r²SCAN ΔSCF on r²SCAN+rVV10 geometries gives a surface Si atom (bonded to 3 Si, and to Hf of the adsorbate; 0.3 Å below the adsorbate-free surface's top heavy atom) beside the adsorbed product of the step HfCp(NMe2)3 → Hf(C5H5)(NMe2)2* + NMe2* on bare Si(100), with buckled dimers (p(2×2)) (coverage 0.85 per nm²) (remark: its lab check passed, but had no case like this; the product may have lower forms) a Si 2p3/2 core-electron binding energy (CEBE) from the adsorbate-free substrate's vacuum level on a scale anchored to one measured line of 103.99 eV, a Si 2p3/2 chemical shift referenced to the substrate's own Si 2p3/2 line of -0.25 eV, an initial-state component of the Si 2p3/2 binding energy shift with respect to the substrate line of -0.23 eV and a final-state component of the Si 2p3/2 CLS (referenced to the substrate line) of -0.02 eV.

PBEsol ΔSCF on r²SCAN+rVV10 geometries gives a surface Si atom (bonded to 3 O, and to O of the adsorbate; 1.2 Å below the adsorbate-free surface's top heavy atom) beside reacted CO2 (inserted into a surface Si-O bond) on amorphous SiO2 surface with OH at an areal density of 4.1 nm⁻² (at a coverage of 0.69/nm²) (remark: its lab check passed, but had no case like this; one small patch, and a learned potential made the glass; the surface is metastable, as it has a lower form; other products may be lower) a Si 2p3/2 core-electron binding energy (CEBE) from the adsorbate-free substrate's vacuum level on a scale anchored to one measured line of 109.01 eV and a Si 2p3/2 chemical shift referenced to the substrate's own Si 2p3/2 line of 0.42 eV.

PBEsol ΔSCF on r²SCAN+rVV10 geometries predicts that a Si atom (in Cl2HSi; bonded to H and 2 Cl, and to N of the surface) of the adsorbed product of the step N-H* + SiHCl3 → N-SiHCl2* + HCl on (0001) surface of β-Si3N4 with NH2 and NH coverages of 6.0 and 6.0 nm⁻² (at a coverage of 0.67/nm²) (remark: its lab check passed, but had no case like this; the product may have lower forms) has a Si 2p3/2 core-electron binding energy (CEBE) from the adsorbate-free substrate's vacuum level on a scale anchored to one measured line of 106.48 eV and a Si 2p3/2 chemical shift referenced to the substrate's own Si 2p3/2 line of 1.93 eV.

PBEsol ΔSCF on r²SCAN+rVV10 geometries gives a surface Si atom (bonded to 3 Co and 3 Si, and to 2 C of the adsorbate; 0.2 Å below the adsorbate-free surface's top heavy atom; one of 3 alike) beside intact adsorbed benzene on pristine CoSi2(111) terminated by a complete Si–Co–Si triple layer (at a coverage of 0.91/nm²) (remark: its lab check passed, but had no case like this) a Si 2p3/2 core-electron binding energy (CEBE) from EF on a scale anchored to one measured line of 99.68 eV and a Si 2p3/2 chemical shift referenced to the substrate's own Si 2p3/2 line of 0.11 eV.

r²SCAN ΔSCF on r²SCAN+rVV10 geometries gives a surface Si atom (bonded to 4 Ni and Si, and to Cl of the adsorbate; 0.1 Å above the adsorbate-free surface's top heavy atom) beside reacted BCl3 (split into BCl2 (on Ni and Si) and Cl (on Si)) on pristine NiSi(010) in the Pnma setting with b as the smallest lattice parameter (at a coverage of 0.89/nm²) (remark: its lab check passed, but had no case like this; the thin slab distorts; the surface is metastable, as it has a lower form; other products may be lower) a Si 2p3/2 core-electron binding energy (CEBE) from EF on a scale anchored to one measured line of 99.78 eV, a Si 2p3/2 chemical shift referenced to the substrate's own Si 2p3/2 line of 0.21 eV, an initial-state component of the Si 2p3/2 binding energy shift with respect to the substrate line of 0.14 eV and a final-state component of the Si 2p3/2 CLS (referenced to the substrate line) of 0.07 eV.